Computed values

crystal & space group & case & functional & remark & result \\
\hline
NiSi & Pnma & randomly distributed substitutional V on Ni sites, starting from ferromagnetic order, with defects on 6% of nickel positions, or 3.1 out of 100 sites in the crystal & DFT-PBEsol & - & DOS at E$_{F}$ 0.34 states/(eV atom) \\
structurally amorphous Ru$_{45}$W$_{30}$N$_{25}$ & - & structure obtained by quenching the liquid & r2SCAN on PBEsol geometries & a learned potential made the glass & density of states at the Fermi energy N(E$_{F}$) 0.60 states/(eV atom) \\
CoSi$_{2}$ & Fm$\bar{3}$m & randomly distributed substitutional Sn on Si sites, concentration 4% on the silicon sublattice, 2.9 per 100 sites overall & DFT-PBEsol & - & DOS at E$_{F}$ 0.33 states/(eV atom) \\
Ru & P6$_{3}$/mmc & randomly distributed substitutional Rh on Ru sites, 6.2 for every 100 atomic sites of the perfect crystal & r2SCAN on PBEsol geometries & - & DOS at E$_{F}$ 0.88 states/(eV atom) \\
Co & P6$_{3}$/mmc & isolated 3.96 nm thick (0001) slab, 20-atomic-layer-thick film & r2SCAN on rescaled PBEsol geometries & - & DOS at E$_{F}$ 0.746 states/(eV atom) \\
Rh & Fm-3m & randomly placed V atoms on Rh sites, 12.0 per 100 lattice sites & DFT-PBEsol & - & DOS at E$_{F}$ 1.1 states/(eV atom) \\
amorphous Ru48Mo12N40 & - & melt-quenched & r2SCAN on PBEsol geometries & some light atoms bonded to each other; not fully relaxed; a learned potential made the glass & density of states at the Fermi energy N(E$_{F}$) 0.58 states/(eV atom) \\
CuAl$_{2}$ & I4/mcm & isolated 0.8 nm thick (100) slab, atomic layers: 8, termination: Al on both faces, as-cut spacing to next Al layer: 1.09 Å, adsorbate: ordered Cl on top face, coverage: 3.5 atoms/nm² & RPBE on rescaled r2SCAN geometries & - & N(E$_{F}$) per atom of the conductor 0.353 states/(eV atom) \\
RuSi & Pm$\bar{3}$m & unsupported Ø 0.96 nm nanowire with [110] axial orientation, made, 24 atoms/cell, cell formula Ru$_{12}$Si$_{12}$ & PBEsol on rescaled r2SCAN geometries & - & DOS at E$_{F}$ 0.371 states/(eV atom) \\
OsSi & Pm$\bar{3}$m & isolated 1.78 nm thick (111) slab, 21 atomic planes thick, silicon outermost on each side & DFT (r2SCAN) & - & DOS at E$_{F}$ 0.168 states/(eV atom) \\
Cu & Fm$\bar{3}$m & randomly distributed substitutional S on Cu sites, 12.0 for every 100 atomic sites of the perfect crystal & DFT-PBEsol & - & DOS at E$_{F}$ 0.27 states/(eV atom) \\
AuAl2 & Fm-3m & free-standing 1.17 nm diameter [100] nanowire, 36 atoms per repeat, as Al24Au12 & RPBE on rescaled r2SCAN geometries & partly reconstructed from the ideal cut & DOS at E$_{F}$ 0.730 states/(eV atom) \\
Al$_{3}$Zr & I4/mmm & isolated 0.44 nm thick (101) slab, D023, 9 atomic planes, Al on top and bottom, termination cut 0.49 Å over the next Al layer & RPBE on rescaled r2SCAN geometries & the relaxation wasn't fully converged; functionals differ widely on its moments & DOS at E$_{F}$ 1.11 states/(eV atom) \\
Ta$_{2}$N & P$\bar{3}$m1 & unsupported Ø 0.82 nm nanowire with [10$\bar{1}$0] axial orientation, made, 21 atoms/cell, cell formula Ta$_{14}$N$_{7}$ & DFT (r2SCAN) & magnetic here, unlike the bulk, perhaps spuriously; another spin state competes & DOS at E$_{F}$ 0.272 states/(eV atom) \\
OsAl & Pm$\bar{3}$m & isolated 0.21 nm thick (110) slab, thickness of 1 atomic plane & RPBE on rescaled r2SCAN geometries & the relaxation wasn't fully converged & DOS at E$_{F}$ 1.15 states/(eV atom) \\
Al$_{3}$Sc & Pm$\bar{3}$m & random distribution of interstitial fluorine, 12.0 for every 100 atomic sites of the perfect crystal & r2SCAN on PBEsol geometries & the interstitials may not be on their most stable site; not fully relaxed & DOS at E$_{F}$ 0.34 states/(eV atom) \\
TaN & Fm-3m & free-standing 1.87 nm thick (110) film, 12 atomic layers & PBEsol on rescaled r2SCAN geometries & - & DOS at E$_{F}$ 0.362 states/(eV atom) \\
TiSi$_{2}$ & Fddd & isolated 1.24 nm thick (010) slab, a < b < c, 18 atomic layers thick, both surfaces Si-terminated and cut 0.72 Å above the next Ti layer, ordered H adlayer of 4.9 atoms/nm² on the top surface & RPBE on rescaled r2SCAN geometries & - & N(E$_{F}$) per atom of the conductor 0.482 states/(eV atom) \\
IrAl & Pm$\bar{3}$m & unsupported Ø 2 nm nanowire with [111] axial orientation, made, 122 atoms/cell, cell formula Al$_{61}$Ir$_{61}$ & RPBE on rescaled r2SCAN geometries & - & DOS at E$_{F}$ 0.278 states/(eV atom) \\
structurally amorphous Ru$_{50}$Mo$_{50}$ & - & structure obtained by quenching the liquid & r2SCAN on PBEsol geometries & a learned potential made the glass & density of states at the Fermi energy N(E$_{F}$) 0.85 states/(eV atom) \\
ZrSi$_{2}$ & Cmcm & isolated 3.22 nm thick (010) slab, 21 atomic layers thick, Si surface and Zr subsurface layers on each side, 2.14 Å apart before relaxation & PBEsol + non-self-consistent spin-orbit coupling on rescaled r2SCAN geometries & - & DOS at E$_{F}$ 0.357 states/(eV atom) \\
Ni$_{2}$Al$_{3}$ & P$\bar{3}$m1 & randomly distributed substitutional Cl on Ni sites, concentration 15% on the nickel sublattice, 6.0 per 100 sites overall & LDA on PBEsol geometries & the lattice partly rebuilt itself on relaxing & DOS at E$_{F}$ 0.26 states/(eV atom) \\
TaC & Fm-3m & free-standing 0.61 nm diameter [111] nanowire, 20 atoms per repeat, as Ta10C10 & PBEsol on rescaled r2SCAN geometries & - & DOS at E$_{F}$ 0.761 states/(eV atom) \\
Ir & Fm$\bar{3}$m & randomly distributed substitutional In on Ir sites, 12.0 for every 100 atomic sites of the perfect crystal & r2SCAN on PBEsol geometries & - & DOS at E$_{F}$ 0.85 states/(eV atom) \\